Calculations on the (001) tetragonal Sr$_2$FeO$_4$ surface (I4/mmm, No. 139) (thickness t = 6.2 Å) with DFT (PBE) yield a work function of 2.5 eV.
Calculations on the (001) orthorhombic ZrTi$_2$N$_3$ surface (Immm, No. 71) (thickness t = 9.3 Å) with rev-vdW-DF2 yield a work function of 3.7 eV.
Calculations on the (0001) alpha-Rh$_2$O$_3$ surface (thickness t = 4.6 Å) with DFT (PBEsol) yield a work function of 4.9 eV.
Calculations on the (010) orthorhombic TaW surface (Imma, No. 74) (thickness t = 6.8 Å) with DFT (PBE) yield a work function of 4.7 eV.